First-principles data

With ωB97X-D3(BJ), we obtain for the pre-reactive complex for gas-phase ligand exchange between InHF$_{2}$ and AlH$_{3}$ to form InH$_{2}$F and AlH$_{2}$F (in the singlet electronic state) an Al–F separation for the bond created by the reaction of 4.06 Å and a Mayer bond order of the Al–F bond formed in the reaction of 0.00.

With ωB97X-D3(BJ), we obtain for the product complex (PC) for the ligand exchange MoOF$_{4}$(g) + Al(C$_{2}$H$_{5}$)$_{3}$(g) → MoO(C$_{2}$H$_{5}$)F$_{3}$(g) + Al(C$_{2}$H$_{5}$)$_{2}$F(g) (in the singlet electronic state) an Al–F separation for the bond created by the reaction of 1.80 Å and a Mayer bond order of the Al–F bond formed in the reaction of 0.60.